First-principles data

## InGaZnO₄ (amorphous), O atom (bonded to 3 In; 3.67 Å from the defect) at an O vacancy (charge +2; the missing O was bonded to 2 In and 1 Ga; nearest metals Ga at 2.4 Å, In at 2.5 Å, In at 2.5 Å, Ga at 3.0 Å and Zn at 3.1 Å)
r2SCAN meta-GGA results
remark: not checked against measurements; a learned potential made the glass; without the cell's charged background, about 0.2 eV higher per unit of positive charge; with the core hole its sign may differ
ΔEB(O 1s, initial state) with respect to the pristine-film O average: -0.19 eV
ΔEB(O 1s, initial state) with respect to the same site in the defect-free cell: 0.36 eV

## the C11b MoSi2(110) / 4 atomic planes of rock-salt TiN(001) / C11b MoSi2(110) junction, listed from the bottom up, matched at 6:12:6 surface cells, strained by up to 2.5%, each crystal's close-packed rows turned from the last one's by 3° then 3°
r2SCAN meta-GGA results
remark: an idealized interface
area-normalized net Bader charge of the bottom MoSi₂ slab: -1.4 e/nm²
total Bader net charge of the TiN divided by cross-sectional area: 2.9 e/nm²
net areal Bader charge of the upper MoSi₂ layer: -1.4 e/nm²

## Ti vacancy on the Si/Ti-terminated (001) surface of FeB-type TiSi, bulk-terminated, minimum-surface-energy termination
PBEsol + transition-state theory with r²SCAN vibrations results
remark: the same calculation in r2SCAN missed its lab check on pure metals' adatoms; a lower path may exist; this ideal face wouldn't be stable in equilibrium
log10 of the surface-defect hopping diffusivity in cm²/s at 300 °C, transverse to [010]: -23.9
log10 of the surface diffusion coefficient for mass transport times layer thickness, δD_s in cm³/s, at 100 °C across [010] for the stoichiometric crystal: -55.6
log10 of the surface diffusion coefficient for mass transport times layer thickness, δD_s in cm³/s, at 300 °C across [010] for the stoichiometric crystal: -38.5
log10 of the surface diffusion coefficient for mass transport times layer thickness, δD_s in cm³/s, at 400 °C across [010] for the stoichiometric crystal: -33.7

## thermal ALD of Mo on Mo(110) from MoO2I2, then NH3, then H2, doses: 10 Pa for 2 s then 100 Pa for 10 s then 100 Pa for 10 s, with 5 s purges
a mean-field microkinetic model on optB88-vdW//rev-vdW-DF2 (worse than guessing on published processes) results
remark: this model missed its lab check; saturation is unsure, as dense layers rebuild the surface; no growth of Mo, with solid MoO2 favoured; that may be false, as this functional puts deposition too far uphill
net Mo deposition per ALD cycle at 400 °C: 0.00 atoms/nm²

## SiI4 adsorbed on bare NiSi(010), in the setting Pnma, whose b is the shortest axis, coverage 0.89 per nm², reacted: split into SiI2 (on Ni and Si) and 2 × I (on Ni and Si), 2 I-Si bonds opened
r²SCAN+rVV10 results
remark: not checked against measurements; the thin slab distorts; the surface is metastable, as it has a lower form; other products may be lower
reactive chemisorption energy, gas-phase reference (negative = exothermic): -4.15 eV

## Cd-doped tetragonal (P42/nmc) HfO₂ with Cd on 9.38% of cation sites and compensating vacancies on 4.69% of O sites, stress-free, Hf₂₉Cd₃O₆₁ SQS supercell, one configuration
r²SCAN+rVV10 results
remark: the tetragonal cell is distorted, and is tetragonal only on average
effective coordination number of cadmium: 5.6
average bond distance of Cd to its bonded neighbors: 2.281 Å
effective coordination number of hafnium: 6.6
average bond distance of Hf to its bonded neighbors: 2.131 Å
effective coordination number of oxygen: 3.4
average bond distance of O to its bonded neighbors: 2.140 Å

## vacuum-separated HfO₂ (101) slab containing 8 cation planes and constructed from the non-centrosymmetric orthorhombic structure (space group Pca2_1), c-axis polarization, 1 HCl added to each side of the slab, in-plane cell area 36 Å²
r²SCAN+rVV10 results
remark: not checked against measurements; it may have no barrier to the lower form; only metastable
mean cation q_Bader (cation layer 1 from the +P face): 2.61 e
mean cation q_Bader (cation layer 2 from the +P face): 2.65 e
mean cation q_Bader (cation layer 3 from the +P face): 2.66 e
mean cation q_Bader (cation layer 4 from the +P face): 2.66 e
mean cation q_Bader (cation layer 5 from the +P face): 2.67 e
mean cation q_Bader (cation layer 6 from the +P face): 2.67 e

## a-In–Ga–Zn–O with cation ratio In:Ga:Zn = 2:1:2, O atom (bonded to 3 Zn; 2.90 Å from the defect) at interstitial H (charge -1; as a hydroxyl; nearest metals Ga at 2.4 Å, Zn at 2.4 Å, Zn at 2.6 Å, Zn at 2.7 Å and Zn at 2.9 Å)
r2SCAN meta-GGA results
remark: such values missed their lab check; a learned potential made the glass; metals trap two of the electrons, and in HSE06 such forms are almost never as stable as charge +1; includes a lasting rearrangement of the glass
oxygen-17 quadrupolar coupling C_Q: 3.84 MHz
quadrupolar asymmetry parameter ηQ: 0.57

## (2×1)-reconstructed Si(100) surface with each dimer atom capped by one H, surface Si atom (bonded to H and 2 Si, and to Cl of the adsorbate; level with the adsorbate-free surface's top heavy atom) beside reacted SOCl2 (split into ClOS (on Si) and Cl (on Si)), 0.85 nm⁻² coverage
r²SCAN on r²SCAN+rVV10 geometries results
remark: other products may be lower
atoms-in-molecules (AIM) charge on Si in the ground state: 1.18 e
Bader charge of Si with the core hole (hole charge included): 0.19 e

## HMe-amd adsorbed on Cu(111), HMe-amd: N,N'-dimethylacetamidine
detailed balance with unit sticking on rev-vdW-DF2 results
remark: this method missed its lab check on binding energies
lg(k_des/s⁻¹) at T = 200 °C: 7.5
lg(k_des/s⁻¹) at T = 300 °C: 9.1
lg(k_des/s⁻¹) at T = 400 °C: 10.3

## H-containing amorphous SiBCN (8 at.% H, simulated as Si₂₈B₂₄N₅₄C₈H₁₀), reaction B-N + NH3 → B-NH2 + H-N of one molecule with one B-N bond, selected typical bond: 1.45 Å, target B coordination: 2 N and 1 C, leaving N coordination: 1 B and 2 Si, angles to the bond at that N: 104°, 116°
r²SCAN on r²SCAN+rVV10 geometries results
remark: barely checked against measurements; the glass is a bond-switching model; this glass's gap and easiest reactions may be those of defects; probably about 0.2 eV too low, to judge by coupled cluster on molecules; the attacked bond doesn't fully break
E(TS) − E(free molecule) − E(empty glass): 2.52 eV

## bixbyite indium oxide in Ia-3, substitutional Cu impurity at the In site, charge +1, spin 3/2, on the In site with 6 O at a mean 2.18 Å, about C1 symmetry, nucleus: O with 1 Cu at 2.02 Å and 2 In at 2.26 to 2.37 Å, 2.02 Å from the atom with the most spin
PBEsol on HSE06 geometries results
remark: the ground state is unsure; not a gapped ground state in this method
a_iso(¹⁷O): -18.7 MHz
¹⁷O anisotropic HFCC A_aniso (A∥ = A_iso + 2A_aniso): -19.1 MHz
eQV_zz/h at the ¹⁷O nucleus: -5.53 MHz
∫(ρ↑ − ρ↓) dV over the atom's Voronoi cell: 0.629 electrons

## uncovered (0001) face of ruthenium, O atom (in C2H3O; bonded to C, and to Ru of the surface) of reacted MeCHO (split into C2H3O (on Ru) and H (on Ru)), 0.99 nm⁻² coverage
RPBE ΔSCF on r²SCAN+rVV10 geometries results
remark: other products may be lower
BE(O 1s) relative to the Fermi edge with single-line experimental calibration: 530.89 eV

## amorphous indium-gallium oxide (1:2 In:Ga), O atom (bonded to 1 In and 2 Ga; 2.98 Å from the defect) at an O vacancy holding one H (charge +1; as H on metal; the missing O was bonded to 1 In and 2 Ga; nearest metals Ga at 1.9 Å, Ga at 2.0 Å, In at 2.3 Å, In at 3.3 Å and Ga at 3.5 Å)
r2SCAN meta-GGA results
remark: not checked against measurements; a learned potential made the glass; without the cell's charged background, about 0.2 eV higher per unit of positive charge; with the core hole its sign may differ
ΔEB(O 1s, initial state) with respect to the pristine-film O average: 0.15 eV
ΔEB(O 1s, initial state) with respect to the same site in the defect-free cell: 0.03 eV

## oxygen vacancy with 2 incorporated hydrogen atoms near the interface of amorphous HfO₂ on amorphous InGaZn₄O₇, 1.8 angstroms inside the InGaZn₄O₇ (amorphous) from interface 1
HSE06 hybrid DFT results
remark: one site in one model; a lower structure may be missing; the passivant doesn't stay bonded at the defect; not checked against measurements
reaction energy of passivation with H₂ as the atomic reservoir, EF at midgap of amorphous InGaZn₄O₇ (negative if exothermic): -3.53 eV

## isolated neutral O–Pd diatomic system, μ < 0 if Pd is δ−, lowest-energy electronic solution found
scalar-relativistic r²SCAN results
dipole moment at a separation of 0.5 Å: -3.09 D
dipole moment at a separation of 0.6 Å: -2.25 D
dipole moment at a separation of 0.7 Å: -2.64 D
dipole moment at a separation of 0.8 Å: -3.01 D
dipole moment at a separation of 0.9 Å: -3.09 D
dipole moment at a separation of 1 Å: -2.69 D